Calculated properties

Q: What does r²SCAN on r²SCAN+rVV10 geometries give for an F atom (bonded to Zr; one of 4 alike) of intact adsorbed ZrF4 on α-cristobalite SiO2(101) with 4.9 single silanols per nm² (coverage 0.61 per nm²)?
A: The Bader atomic charge q(F) in the electronic ground state is -0.69 e, the net Bader charge of the core-ionized fluorine atom, core-hole charge included is 0.05 e, the gain in QTAIM electron population of the adsorbate due to the core hole (exaggerates the charge transfer) is 0.11 and the CLS_max − CLS_min for F 1s over like atoms (initial state) is 0.14 eV.